Computed values

At the rev-vdW-DF2 level, the reaction ScCl* → Sc* + Cl* on Al/Sc-terminated Al3Sc(111) precovered with 12.1 N per nm² (slab cell with a surface area of 1.16 nm²) (remark: the layer has a lower arrangement that the search missed; the barrier may be too high, as the path starts above the reactants' lowest state; the surface itself rearranges; the layer rearranges into a higher form than its reference, and a lower one may exist; may include a further rebuilding of the surface) shows a TS Sc···Cl distance (bond cleavage) of 4.09 Å, a magnitude of the imaginary frequency at the transition state in the rigid-slab approximation of 53 cm^-1 and a zero-point vibrational energy correction to the forward reaction barrier of -0.01 eV.